{"formula": "amorphous HfO2 between TiN(001) electrodes with 5.2 more O per nm²", "case": "Hf atom (bonded to 6 O at 2.05 to 2.19 Å; 3.0 Å from the defect's centre; 2.9 Å into the amorphous HfO2 from the electrode's outer plane) at an N vacancy (in the electrode's outer plane) in a stack", "xc": "LAK ΔSCF on r2SCAN geometries", "remark": "atoms' shifts narrowly missed their lab check; one small model of the interface; the stack has a lower, rebuilt form; atoms move off their sites; the frozen core made Hf's shifts 21% too large in test molecules", "core-level Hf 4f binding-energy shift (relative to the same atom without the defect) [eV]": -0.05}